First-principles data

[SevenNet-0 (machine-learned potential)] MoVS4 in P-6m2, substitutional iron on the vanadium site, 1/4 substitution (remark: doubtful: it includes the strain energy of another functional's geometry): substitution energy E_sub = 1.91 eV
[rVV10] CoB in Pnma, (100) slab, 7.6 Å thick film: work function = 4.67 eV
[DFT (LDA)] alpha-Ga2O3 in R-3c, (0001) surface, 6.8 Å film (remark: doubtful: it includes the strain energy of another functional's geometry): γ_surf = 1.33 J/m²
[DFT-PBE] B27 TiSi, substitutional indium on the silicon site, 1/16 substitution: DOS within ~0.4 eV of EF = 0.456 states/eV per atom